{"compound": "barium beryllium phosphide (Ba2BeP2)", "space_group": "Ibam, No. 72", "method": "r²SCAN+rVV10, with polar phonons by Feynman's polaron", "mass of the electrons' large polaron [mₑ]": 0.397}